Simulation summary

crystal & system & functional & remark & result \\
\hline
insertion PtCl2(CO)2(g) + GeH2(g) → Pt(GeH2Cl)Cl(CO)2(g) & - & PW6B95-D3(BJ)//ωB97X-D3(BJ) & the same calculation in ωB97M-V missed its lab check on transition metals' reaction enthalpies & ΔH_rxn at 298 K -264.8 kJ mol⁻¹ \\
the reaction MoF6* → MoF5* + F* on Mo(110) precovered with 14.3 Al per nm² & 1.12 nm² cell & optB88-vdW//rev-vdW-DF2 & the same calculation in rev-vdW-DF2 missed its lab check on clean surfaces' barriers; the saddle is mainly another motion than the bond's breaking & transition-state level on the energy profile, with the gas-phase reactant as zero -3.54 eV \\